Calculated properties

fluorite-type CoSi2 (Fm-3m), Cu migration by the vacancy mechanism, path: the lowest for long-range travel, on Co's site, paired with a vacancy of Co by r²SCAN (remark: not checked against measurements) -> activation energy for migration 2.63 eV
alpha-Si₃N₄ (P31c, trigonal), Ta interstitial by DD-RSH-CAM (remark: a lower state may be missing; this method missed its lab check on levels) -> spectral width of the emission at T = 300 K (e⁻ capture, initial q = +2) 0.54 eV